Calculated properties

Q: What does r²SCAN+rVV10 give for a surface N atom (bonded to 3 Si, and to Hf of the adsorbate; 1.4 Å below the adsorbate-free surface's top heavy atom) beside reacted HfI4 (split into HfI3 (on N) and I (on Si)) on amorphous Si3N4 (NH2: 4.3 nm⁻², NH: 4.3 nm⁻²) (adsorbed at a surface density of 0.86 × 10¹⁴ per cm²) (remark: one small patch, and a learned potential made the glass; the surface is metastable, as it has a lower form; other products may be lower)?
A: The smallest bond length d(N–Si) is 1.76 Å, the max. N-Si bond distance is 1.88 Å and the distance from surface N to the bonded Hf atom of the adsorbate is 2.47 Å.

Task: estimate the r²SCAN+rVV10 result for an N atom (in H6NSi2; bonded to 2 Si, and to Hf of the surface) of reacted trisilylamine (split into SiH3 (on O) and H6NSi2 (on Hf)) on clean m-HfO2(-111) (adsorbed at a surface density of 0.76 × 10¹⁴ per cm²) (remark: other products may be lower).
Answer: smallest bond length d(N–Si) 1.70 Å, max. N-Si bond distance 1.71 Å, N–Hf(surf) bond length 2.16 Å and perpendicular height above the outermost heavy atom of the adsorbate-free substrate 0.9 Å

Q: What does r²SCAN+rVV10 give for an N atom (bonded to 2 Si and 2 Ni of the surface) of adsorbed atomic N on bare NiSi (010) substrate (Pnma axes, b < a, c) (adsorbed at a surface density of 0.89 × 10¹⁴ per cm²) (remark: the thin slab distorts; the surface is metastable, as it has a lower form)?
A: The min. N-Si bond length (to surface) is 1.73 Å, the maximum bond length r_max(N–Si_surf) is 1.75 Å, the min. N-Ni bond length (to surface) is 1.98 Å, the maximum bond length r_max(N–Ni_surf) is 2.26 Å and the perpendicular height above the outermost heavy atom of the adsorbate-free substrate is 0.5 Å.